Simulation summary

r²SCAN predicts that an extra Br atom in amorphous Ru50Ta50 (in one cell, at the highest saddle of the easiest endless path, with nearby atoms Ru 2.33, Ta 2.39, Ta 2.50, Ru 2.61, Ru 2.71, Ta 2.74, Ta 2.77, Ta 2.85 Å away, without zero-point energy) (remark: not checked against measurements; the chain of hops may not join up in DFT; for H in metallic glasses such barriers are mostly above the measured ones; a learned potential made the glass) has an E_a,perm (per atom, vs. Br2 gas) of 4.17 eV.
RPBE on rescaled r²SCAN geometries gives an extra N atom in amorphous Ru70Ta30 (mean over cells, without zero-point energy) (remark: not checked against measurements; for H in metallic glasses such barriers are mostly above the measured ones; a learned potential made the glass) an E_a,perm (per atom, vs. N2 gas) of 0.96 eV.
PBEsol on rescaled r²SCAN geometries predicts that a single B atom inserted into amorphous TiN (in one cell, at the highest saddle of the easiest endless path, with nearby atoms N 1.43, Ti 2.33, Ti 2.36, Ti 2.38, Ti 2.38, Ti 2.76, Ti 2.84 Å away, without zero-point energy) (remark: not checked against measurements; an unconverged hop may be higher; for H in metallic glasses such barriers are mostly above the measured ones; a learned potential made the glass) has an effective permeation barrier per atom, relative to α-rhombohedral B of 1.79 eV.
PBEsol on rescaled r²SCAN geometries gives an extra N atom in amorphous Ta50N32O18 (in one cell, at the highest saddle of the easiest endless path, with nearby atoms Ta 1.95, Ta 1.96, Ta 2.02, Ta 2.15 Å away, without zero-point energy) (remark: not checked against measurements; exchange with the host's own atoms wasn't searched, and may be easier; for H in metallic glasses such barriers are mostly above the measured ones; a learned potential made the glass) an E_a,perm (per atom, vs. N2 gas) of 0.54 eV.
RPBE on rescaled r²SCAN geometries gives a single Ar atom inserted into amorphous Ta2N (in one cell, at the highest saddle of the easiest endless path, with nearby atoms Ta 2.42, Ta 2.44, Ta 2.51, N 2.58, N 2.59, N 2.61, Ta 2.72, Ta 3.01, Ta 3.01 Å away, without zero-point energy) (remark: not checked against measurements; for H in metallic glasses such barriers are mostly above the measured ones; a learned potential made the glass) an activation energy of permeation per atom, from Ar gas of 8.89 eV.
r²SCAN predicts that an extra N atom in amorphous Ru80P20 (in one cell, at the highest saddle of the easiest endless path, with nearby atoms Ru 1.92, Ru 1.92, Ru 1.99, Ru 2.31, Ru 2.45 Å away, without zero-point energy) (remark: not checked against measurements; for H in metallic glasses such barriers are mostly above the measured ones; a learned potential made the glass) has an E_a,perm (per atom, vs. N2 gas) of 1.72 eV and an E_a for diffusion of 1.10 eV.
PBEsol on rescaled r²SCAN geometries gives an extra Cl atom in amorphous Ru80P20 (mean over cells, without zero-point energy) (remark: not checked against measurements; for H in metallic glasses such barriers are mostly above the measured ones; a learned potential made the glass) an E_a,perm (per atom, vs. Cl2 gas) of 3.89 eV.
RPBE on rescaled r²SCAN geometries predicts that an extra B atom in amorphous Ti37Al27C36 (in one cell, at the highest saddle of the easiest endless path, with nearby atoms Al 2.06, Al 2.10, Ti 2.20, Al 2.31 Å away, without zero-point energy) (remark: not checked against measurements; for H in metallic glasses such barriers are mostly above the measured ones; a learned potential made the glass) has an effective permeation barrier per atom, relative to α-rhombohedral B of 1.52 eV.